Cr1 Hf1 N4 V1 Zr1 [Pmm2, orthorhombic] / r²SCAN / volume 11 A^3/atom
Ti8Co3Ag [P4/mmm], Cu substituting for Ag, 1 in 4 / GGA-PBEsol / a 2.943 Å / c-axis length 19.92 Å / average bond length at the dopant site (12 nearest neighbors) 2.849 Å / relative variation of the volume per atom -0.704 %